{"formula": "bixbyite In2O3", "sg": "Ia-3", "case": "Ga on In's site next to Ga on In's site, charge +1, spin 1/2, on the In site with 6 O at a mean 2.18 Å and the In site with 6 O at a mean 2.19 Å, about C1 symmetry, nucleus: In with 6 O at 2.09 to 2.32 Å, 4.85 Å from the atom with the most spin", "xc": "HSE06", "e²Qq/h of ¹¹⁵In [MHz]": -198, "EFG asymmetry parameter η": 0.26, "site spin magnetisation (Voronoi-cell integration) [electrons]": 0.000, "s contribution to the site's PAW-sphere spin magnetisation [electrons]": -0.001, "atomic d spin population ρ_d (PAW sphere) [electrons]": 0.001}